Calculated properties

MnFe2Ni3 in Pmmm, -3.6% biaxial strain in the (100) plane; DFT-PBEsol; cell volume per atom: 10 Å³ per atom
trigonal Ga2NP in P3m1, #156; PET-MAD-S 1.6 (machine-learned potential); bulk modulus: 117 GPa
tetragonal ordered Sn0.2Si0.3Ge0.5 in I-4m2, #119, (001) plane strained biaxially by +2.4%; rSCAN (remark: doubtful); strain energy: 10.70 meV per atom
SnTe2 in Fd-3m; MACE-MPA-0 (machine-learned potential); cell volume per atom: 34 Å³ per atom
orthorhombic BaPbTi2O6 in Amm2, #38; PBE+U (remark: doubtful); hole eff. mass (directional harmonic avg.): 1.352 m₀
hcp Pd in P63/mmc; DFT (r2SCAN) (remark: without LO-TO splitting); highest Γ-point phonon frequency: 213 cm^-1
cubic V3W in Fm-3m, #225; DFT (r2SCAN) (remark: without LO-TO splitting); highest Γ-point phonon frequency: 286 cm^-1
zinc-blende GaAs in F-43m, +3% uniaxial strain along [110]; GFN1-xTB (tight binding); lowest ω_opt(Γ) (< 0 if imaginary): 199.9 cm^-1